Simulation summary

Calculations on a cubic NaBr (100)/tetragonal Ba<sub>2</sub>ZrO<sub>4</sub> (001) junction with r2SCAN+rVV10 yield a work of separation of 0.695 J/m², a shortest nearest-neighbour distance across the interface of 2.48 Å and an interface dipole of 1.99 eV. With r2SCAN+rVV10, we obtain for a cubic NaBr (100)/rhombohedral RbHoSe<sub>2</sub> (10-11) junction a work of separation of 0.238 J/m², a shortest nearest-neighbour distance across the interface of 2.84 Å and an interface dipole of 0.583 eV.